Computed values

We ran r2SCAN+rVV10 on Ca4Pd3Bi8 (space group P-4m2) and found that its ε″ (interband, 3 eV) is 5.2 and its ε″ (interband, 5 eV) is 5.9.

We ran r²SCAN on the Y-Cu-Zn compound YCuZn (space group C2/m) and found that its ε″ (interband, 3 eV) is 8.0 and its ε″ (interband, 5 eV) is 5.8.

We ran r2SCAN+rVV10 on the Hf-Bi compound HfBi₂ (space group I4/mcm) and found that its ε″ (interband, 0.5 eV) is 47, its ε″ (interband, 0.75 eV) is 41, its ε″ (interband, 1 eV) is 34, its ε″ (interband, 1.25 eV) is 36, its ε″ (interband, 1.5 eV) is 29 and its ε″ (interband, 2 eV) is 30.

We ran r²SCAN on the Y-Rh-Au compound Y₅Rh₄Au (space group P4/mmm) and found that its ε″ (interband, 0.5 eV) is 64, its ε″ (interband, 0.75 eV) is 47, its ε″ (interband, 1 eV) is 32, its ε″ (interband, 1.25 eV) is 20, its ε″ (interband, 1.5 eV) is 15 and its ε″ (interband, 2 eV) is 7.0.

We ran r²SCAN on the Sr-Pd-Pt compound Sr₃Pd₈Pt (space group R3̄m) and found that its ε″ (interband, 3 eV) is 9.4 and its ε″ (interband, 5 eV) is 4.8.

When the Sc-Rh-Al compound Sc₄Rh₃Al₁₆ (space group P4/mmm) is calculated with r²SCAN, the ε″ (interband, 3 eV) is 15 and the ε″ (interband, 5 eV) is 9.6.

We ran r²SCAN on the Ti-Mo-Ga compound TiMoGa₆ (space group P4/mmm) and found that its ε″ (interband, 3 eV) is 29 and its ε″ (interband, 5 eV) is 19.

When the Pr-Ni-Cd compound Pr₂Ni₂Cd (space group P4/mbm) is calculated with r²SCAN, the ε″ (interband, 3 eV) is 11 and the ε″ (interband, 5 eV) is 5.7.